DFT results

a shorted capacitor of polar (Pca21) ZrO2 (001) between Ti-ended TiN(111) electrodes, 8 cation planes thick, rock-salt TiN strained to fit the film, abrupt single-domain model, polarization counted from cubic fluorite, with 1 O removed for each outermost cation at its top interface, polarized away from the top interface; LDA on r2SCAN+rVV10 geometries (remark: not checked against measurements; includes any change in the interface's reconstruction); energy change from the stoichiometric interface (relative to O2 at 0 K, uncorrected): 5.85 eV per O removed